1. CeGa (space group No. 63): r²SCAN shear modulus G 27.4 GPa, E-modulus 68.5 GPa, transverse contraction ratio 0.25, volumetric mass density 6.61 g/cc, bulk modulus under hydrostatic loading 46.1 GPa, elastic anisotropy (universal index) 0.94
2. CoVO₄ (space group No. 12): r²SCAN+U shear modulus G 91.4 GPa, E-modulus 236 GPa, transverse contraction ratio 0.29, volumetric mass density 4.54 g/cc, bulk modulus under hydrostatic loading 183 GPa, elastic anisotropy (universal index) 0.63
3. MgV3O7 (space group Pnma): r²SCAN+U shear modulus G 40.4 GPa, E-modulus 104 GPa, transverse contraction ratio 0.28, volumetric mass density 3.65 g/cc, bulk modulus under hydrostatic loading 75.7 GPa, elastic anisotropy (universal index) 1.6
4. SrScZrPt2 (space group I-4m2): r²SCAN shear modulus G 27.7 GPa, E-modulus 75.9 GPa, transverse contraction ratio 0.37, volumetric mass density 8.66 g/cc, bulk modulus under hydrostatic loading 95.0 GPa, elastic anisotropy (universal index) 0.33
5. BaSr₂SnO (space group No. 123): r²SCAN+rVV10 shear modulus G 35.5 GPa, E-modulus 85.2 GPa, transverse contraction ratio 0.20, volumetric mass density 5.17 g/cc, bulk modulus under hydrostatic loading 47.3 GPa, elastic anisotropy (universal index) 0.18
6. Co₆Si₂B (space group No. 189): r²SCAN shear modulus G 100 GPa, E-modulus 262 GPa, transverse contraction ratio 0.31, volumetric mass density 7.73 g/cc, bulk modulus under hydrostatic loading 228 GPa, elastic anisotropy (universal index) 0.72
7. Gd7RuI12 (space group R-3): r²SCAN+rVV10 shear modulus G 14.4 GPa, E-modulus 35.9 GPa, transverse contraction ratio 0.24, volumetric mass density 6.13 g/cc, bulk modulus under hydrostatic loading 23.4 GPa, elastic anisotropy (universal index) 0.21
8. BaPt₂ZnIn (space group No. 119): r²SCAN shear modulus G 21.6 GPa, E-modulus 59.8 GPa, transverse contraction ratio 0.38, volumetric mass density 10.4 g/cc, bulk modulus under hydrostatic loading 83.1 GPa, elastic anisotropy (universal index) 0.38
9. ScHf₂TiN₄ (space group No. 10): r²SCAN shear modulus G 181 GPa, E-modulus 434 GPa, transverse contraction ratio 0.20, volumetric mass density 9.50 g/cc, bulk modulus under hydrostatic loading 239 GPa, elastic anisotropy (universal index) 0.07
10. Ni2InGeO6 (space group P1): r²SCAN+U shear modulus G 85.6 GPa, E-modulus 225 GPa, transverse contraction ratio 0.31, volumetric mass density 6.53 g/cc, bulk modulus under hydrostatic loading 199 GPa, elastic anisotropy (universal index) 0.22
11. La5Au2C2 (space group Pbam): r²SCAN shear modulus G 18.8 GPa, E-modulus 50.2 GPa, transverse contraction ratio 0.33, volumetric mass density 7.79 g/cc, bulk modulus under hydrostatic loading 49.2 GPa, elastic anisotropy (universal index) 0.52
12. CaYIr₂Ga (space group No. 44): r²SCAN shear modulus G 44.5 GPa, E-modulus 118 GPa, transverse contraction ratio 0.33, volumetric mass density 9.61 g/cc, bulk modulus under hydrostatic loading 113 GPa, elastic anisotropy (universal index) 0.60
13. rutile nickel fluoride (space group No. 136): r²SCAN+U shear modulus G 43.4 GPa, E-modulus 117 GPa, transverse contraction ratio 0.34, volumetric mass density 4.81 g/cc, bulk modulus under hydrostatic loading 124 GPa, elastic anisotropy (universal index) 2.7; vs expt.: shear modulus 45.9 GPa, Poisson's ratio 0.331 (rutile, 300 K, Hill average from single-crystal elastic constants, ultrasonic pulse), density 4.72 g/cm³ (pycnometry in benzene), bulk modulus 120.7 GPa (adiabatic)
14. MgMoRu₂ (space group No. 225): r²SCAN shear modulus G 110 GPa, E-modulus 284 GPa, transverse contraction ratio 0.29, volumetric mass density 9.24 g/cc, bulk modulus under hydrostatic loading 229 GPa, elastic anisotropy (universal index) 0.02
15. Na₆SrI₈ (space group No. 225): r²SCAN+rVV10 shear modulus G 9.7 GPa, E-modulus 24.3 GPa, transverse contraction ratio 0.25, volumetric mass density 3.89 g/cc, bulk modulus under hydrostatic loading 16.2 GPa, elastic anisotropy (universal index) 0.34
16. BiMg₂RhO₆ (space group No. 146): r²SCAN shear modulus G 83.2 GPa, E-modulus 213 GPa, transverse contraction ratio 0.28, volumetric mass density 6.73 g/cc, bulk modulus under hydrostatic loading 160 GPa, elastic anisotropy (universal index) 0.11
17. BaMg2Au2 (space group I4/mmm): r²SCAN shear modulus G 18.7 GPa, E-modulus 49.7 GPa, transverse contraction ratio 0.33, volumetric mass density 7.63 g/cc, bulk modulus under hydrostatic loading 48.3 GPa, elastic anisotropy (universal index) 0.21
18. InTeS (space group No. 14): r²SCAN+rVV10 shear modulus G 16.1 GPa, E-modulus 42.1 GPa, transverse contraction ratio 0.31, volumetric mass density 5.50 g/cc, bulk modulus under hydrostatic loading 35.9 GPa, elastic anisotropy (universal index) 2.4
19. Ti₆RuZn₅ (space group No. 65): r²SCAN shear modulus G 65.1 GPa, E-modulus 169 GPa, transverse contraction ratio 0.30, volumetric mass density 6.57 g/cc, bulk modulus under hydrostatic loading 139 GPa, elastic anisotropy (universal index) 1.9
20. C10H12La2O16 (space group P21/c): r²SCAN+rVV10 shear modulus G 19.0 GPa, E-modulus 49.4 GPa, transverse contraction ratio 0.30, volumetric mass density 2.79 g/cc, bulk modulus under hydrostatic loading 40.5 GPa, elastic anisotropy (universal index) 0.84
21. CuZnAl₄ (space group No. 141): r²SCAN shear modulus G 55.6 GPa, E-modulus 139 GPa, transverse contraction ratio 0.25, volumetric mass density 4.00 g/cc, bulk modulus under hydrostatic loading 92.6 GPa, elastic anisotropy (universal index) 0.52
22. rubidium disulfide (Rb₂S₂) (space group No. 189): r²SCAN+rVV10 shear modulus G 8.3 GPa, E-modulus 21.8 GPa, transverse contraction ratio 0.31, volumetric mass density 2.88 g/cc, bulk modulus under hydrostatic loading 18.9 GPa, elastic anisotropy (universal index) 0.55; vs expt.: Rb2S2 (phase not stated): density 2.79 g/cm³
23. Sn₄SbAs₂ (space group No. 121): r²SCAN+rVV10 shear modulus G 7.0 GPa, E-modulus 19.7 GPa, transverse contraction ratio 0.42, volumetric mass density 5.95 g/cc, bulk modulus under hydrostatic loading 37.5 GPa, elastic anisotropy (universal index) 3.2
24. Ta₂S₃ (space group No. 11): r²SCAN shear modulus G 52.9 GPa, E-modulus 134 GPa, transverse contraction ratio 0.27, volumetric mass density 8.53 g/cc, bulk modulus under hydrostatic loading 93.1 GPa, elastic anisotropy (universal index) 0.49